Calculated properties

H adlayer on the Rh(211) surface, surface cell area 1.07 nm² by optB88-vdW//rev-vdW-DF2 (remark: lies above a mixture of thinner and denser layers in rev-vdW-DF2) => mean energy of formation per adsorbate from H2(g) at 15.0 per nm² -0.41 eV
adlayer of MoCp on Mo/Si-terminated tetragonal MoSi2(110), surface cell area 1.61 nm² by r²SCAN+rVV10//rev-vdW-DF2 (remark: not checked against measurements) => average formation energy per adsorbed species at 0.6 per square nanometre, referred to solid molybdenum and the gases CH4 and H2 5.67 eV, average formation energy per adsorbed species at 1.9 per square nanometre, referred to solid molybdenum and the gases CH4 and H2 5.30 eV, average formation energy per adsorbed species at 2.5 per square nanometre, referred to solid molybdenum and the gases CH4 and H2 5.46 eV, average formation energy per adsorbed species at 3.7 per square nanometre, referred to solid molybdenum and the gases CH4 and H2 5.61 eV, average formation energy per adsorbed species at 4.3 per square nanometre, referred to solid molybdenum and the gases CH4 and H2 5.72 eV
an adlayer of CH2CHCH2 on Si-terminated CoSi2(111), 1.12 nm² cell by rev-vdW-DF2 (remark: not checked against measurements; the surface itself rearranges; the thin slab's top layer has slid) => adlayer formation energy per adsorbate at 4.5/nm², with gaseous CH4 and H2 as reference states 2.67 eV, adlayer formation energy per adsorbate at 5.4/nm², with gaseous CH4 and H2 as reference states 2.75 eV, adlayer formation energy per adsorbate at 6.3/nm², with gaseous CH4 and H2 as reference states 2.81 eV, adlayer formation energy per adsorbate at 8.1/nm², with gaseous CH4 and H2 as reference states 2.97 eV
adlayer of RuCp on Ru(10-11), surface cell area 1.59 nm² by r²SCAN+rVV10//rev-vdW-DF2 (remark: not checked against measurements; a forced packing, past saturation) => average formation energy per adsorbed species at 5.0 per square nanometre, referred to solid ruthenium and the gases CH4 and H2 5.95 eV
adlayer of MoCp on Si-terminated Mo3Si(110), surface cell area 1.35 nm² by optB88-vdW//rev-vdW-DF2 (remark: not checked against measurements; at best metastable in rev-vdW-DF2; a forced packing, past saturation) => average formation energy per adsorbed species at 5.9 per square nanometre, referred to solid molybdenum and the gases CH4 and H2 6.85 eV
adlayer of CH on Si-terminated TiSi2(111) in the C54 phase, surface cell area 1.36 nm² by optB88-vdW//rev-vdW-DF2 (remark: not checked against measurements; lies above a mixture of thinner and denser layers in rev-vdW-DF2) => adlayer formation energy per adsorbate at 6.6/nm², with gaseous CH4 and H2 as reference states 1.26 eV
an adlayer of atomic C on Al/Ni-terminated NiAl(110), 0.94 nm² cell by r²SCAN+rVV10//rev-vdW-DF2 (remark: not checked against measurements; the surface itself rearranges) => adlayer formation energy per adsorbate at 6.4/nm², with gaseous CH4 and H2 as reference states 2.86 eV, adlayer formation energy per adsorbate at 8.5/nm², with gaseous CH4 and H2 as reference states 2.94 eV
an adlayer of OH on Co/Si-terminated CoSi(100), 1.17 nm² cell by r²SCAN+rVV10//rev-vdW-DF2 (remark: not checked against measurements; the surface itself rearranges; at best metastable in rev-vdW-DF2; the energy of spin polarization is rev-vdW-DF2's; the slab's lower magnetic state isn't used) => adlayer formation energy per adsorbate at 11.9/nm², with gaseous H2O and H2 as reference states -0.66 eV, adlayer formation energy per adsorbate at 15.4/nm², with gaseous H2O and H2 as reference states -0.42 eV
CH on CsCl-type RuSi(110) with mixed Ru/Si termination, surface cell area 0.97 nm² by rev-vdW-DF2 (remark: not checked against measurements) => adlayer formation energy per adsorbate at 12.3/nm², with gaseous CH4 and H2 as reference states 1.76 eV
Mo(321) slab with a CN adsorbate layer, surface cell area 1.11 nm² by r²SCAN+rVV10//rev-vdW-DF2 => adlayer energy of formation normalized per adsorbate, 9.9 adsorbates per nm², reference gases CH4, NH3 and H2 1.25 eV, adlayer energy of formation normalized per adsorbate, 10.8 adsorbates per nm², reference gases CH4, NH3 and H2 1.40 eV
NbSi2(10-12) slab with Si termination and an adsorbed layer of Si atoms, surface cell area 1.53 nm² by rev-vdW-DF2 (remark: not checked against measurements; the surface itself rearranges) => adlayer formation energy per adsorbate at 2.0/nm², with gaseous SiH4 and H2 as reference states -0.46 eV, adlayer formation energy per adsorbate at 3.9/nm², with gaseous SiH4 and H2 as reference states -0.42 eV, adlayer formation energy per adsorbate at 5.9/nm², with gaseous SiH4 and H2 as reference states -0.39 eV
oxygen adatom layer on the silicon-terminated (112) surface of the tetragonal polymorph of WSi2, surface cell area 1.24 nm² by RPBE//rev-vdW-DF2 (remark: not checked against measurements; the surface itself rearranges; lies above a mixture of thinner and denser layers in rev-vdW-DF2) => mean energy of formation per adsorbate from O2(g) at 7.2 per nm² -3.04 eV, mean energy of formation per adsorbate from O2(g) at 9.6 per nm² -3.20 eV
an adlayer of CN on Si-terminated NiSi2(111), 1.15 nm² cell by optB88-vdW//rev-vdW-DF2 (remark: not checked against measurements; the surface itself rearranges; at best metastable in rev-vdW-DF2; lies above a mixture of thinner and denser layers in rev-vdW-DF2; may be far too high, as forms that rebuild the surface were set aside) => adlayer energy of formation normalized per adsorbate, 13.0 adsorbates per nm², reference gases CH4, NH3 and H2 2.87 eV, adlayer energy of formation normalized per adsorbate, 13.9 adsorbates per nm², reference gases CH4, NH3 and H2 2.86 eV
C-adsorbed IrSi(011) (Si termination, axis order b < a < c), surface cell area 1.57 nm² by RPBE//rev-vdW-DF2 (remark: not checked against measurements; the surface itself rearranges) => adlayer formation energy per adsorbate at 5.1/nm², with gaseous CH4 and H2 as reference states 3.13 eV
an adlayer of atomic F on Hf/N-terminated HfN(100), 1.03 nm² cell by RPBE//rev-vdW-DF2 (remark: not checked against measurements; the surface itself rearranges; the program warned about an electronic state; may be far too high, as forms that rebuild the surface were set aside) => mean energy of formation per adsorbate from F2(g) at 19.5 per nm² -3.78 eV
scandium adatom layer on the Al3Sc(111) surface exposing both aluminum and scandium, surface cell area 1.16 nm² by r²SCAN+rVV10//rev-vdW-DF2 (remark: not checked against measurements) => E_f per adsorbate at 0.9 nm⁻² (average, referenced to bulk Sc) 0.40 eV, E_f per adsorbate at 11.2 nm⁻² (average, referenced to bulk Sc) 0.03 eV, E_f per adsorbate at 13.8 nm⁻² (average, referenced to bulk Sc) 0.29 eV
Pt(111) slab with a C2H5 adsorbate layer, surface cell area 1.29 nm² by r²SCAN+rVV10//rev-vdW-DF2 => adlayer formation energy per adsorbate at 0.8/nm², with gaseous CH4 and H2 as reference states 0.66 eV, adlayer formation energy per adsorbate at 3.1/nm², with gaseous CH4 and H2 as reference states 0.70 eV, adlayer formation energy per adsorbate at 3.9/nm², with gaseous CH4 and H2 as reference states 0.72 eV, adlayer formation energy per adsorbate at 4.7/nm², with gaseous CH4 and H2 as reference states 0.74 eV, adlayer formation energy per adsorbate at 5.4/nm², with gaseous CH4 and H2 as reference states 0.79 eV, adlayer formation energy per adsorbate at 6.2/nm², with gaseous CH4 and H2 as reference states 0.92 eV
atomic F overlayer on the Al-Rh co-terminated (110) face of RhAl, surface cell area 1.01 nm² by optB88-vdW//rev-vdW-DF2 (remark: not checked against measurements; the surface itself rearranges; at best metastable in rev-vdW-DF2; may be far too high, as forms that rebuild the surface were set aside) => mean energy of formation per adsorbate from F2(g) at 13.8 per nm² -3.65 eV, mean energy of formation per adsorbate from F2(g) at 15.8 per nm² -3.57 eV
Si-terminated TiSi(210) (unit cell with b < c < a) with an adsorbed layer of CN, surface cell area 0.97 nm² by optB88-vdW//rev-vdW-DF2 (remark: not checked against measurements; lies above a mixture of thinner and denser layers in rev-vdW-DF2) => adlayer energy of formation normalized per adsorbate, 10.3 adsorbates per nm², reference gases CH4, NH3 and H2 2.73 eV
an adlayer of CH3C on Si-terminated PtSi(011) (axes b < a < c), 1.58 nm² cell by rev-vdW-DF2 (remark: not checked against measurements; the surface itself rearranges) => adlayer formation energy per adsorbate at 2.5/nm², with gaseous CH4 and H2 as reference states 2.38 eV, adlayer formation energy per adsorbate at 3.8/nm², with gaseous CH4 and H2 as reference states 2.38 eV, adlayer formation energy per adsorbate at 7.6/nm², with gaseous CH4 and H2 as reference states 2.50 eV, adlayer formation energy per adsorbate at 8.9/nm², with gaseous CH4 and H2 as reference states 2.67 eV
an adlayer of CH3O on N-terminated ε-TaN(10-11), 1.12 nm² cell by rev-vdW-DF2 (remark: not checked against measurements) => adlayer energy of formation normalized per adsorbate, 0.9 adsorbates per nm², reference gases CH4, H2O and H2 -1.16 eV, adlayer energy of formation normalized per adsorbate, 1.8 adsorbates per nm², reference gases CH4, H2O and H2 -1.15 eV, adlayer energy of formation normalized per adsorbate, 3.6 adsorbates per nm², reference gases CH4, H2O and H2 -1.13 eV, adlayer energy of formation normalized per adsorbate, 5.4 adsorbates per nm², reference gases CH4, H2O and H2 -0.98 eV, adlayer energy of formation normalized per adsorbate, 6.3 adsorbates per nm², reference gases CH4, H2O and H2 -0.89 eV, adlayer energy of formation normalized per adsorbate, 7.1 adsorbates per nm², reference gases CH4, H2O and H2 -0.80 eV
an adlayer of SiCl on Ni(111), 0.85 nm² cell by RPBE//rev-vdW-DF2 (remark: not checked against measurements) => adlayer energy of formation normalized per adsorbate, 1.2 adsorbates per nm², reference gases SiH4, HCl and H2 -1.66 eV, adlayer energy of formation normalized per adsorbate, 3.5 adsorbates per nm², reference gases SiH4, HCl and H2 -1.62 eV, adlayer energy of formation normalized per adsorbate, 4.7 adsorbates per nm², reference gases SiH4, HCl and H2 -1.59 eV, adlayer energy of formation normalized per adsorbate, 5.9 adsorbates per nm², reference gases SiH4, HCl and H2 -1.58 eV, adlayer energy of formation normalized per adsorbate, 7.1 adsorbates per nm², reference gases SiH4, HCl and H2 -1.48 eV, adlayer energy of formation normalized per adsorbate, 8.3 adsorbates per nm², reference gases SiH4, HCl and H2 -1.41 eV
an adlayer of CH3O on Si-terminated Mo5Si3(110), 1.01 nm² cell by r²SCAN+rVV10//rev-vdW-DF2 (remark: not checked against measurements; the surface itself rearranges) => adlayer energy of formation normalized per adsorbate, 9.9 adsorbates per nm², reference gases CH4, H2O and H2 0.46 eV
atomic H overlayer on the Ni-Si co-terminated (111) face of NiSi, surface cell area 1.16 nm² by optB88-vdW//rev-vdW-DF2 (remark: not checked against measurements; the surface itself rearranges) => mean energy of formation per adsorbate from H2(g) at 10.4 per nm² -0.21 eV, mean energy of formation per adsorbate from H2(g) at 23.3 per nm² 0.09 eV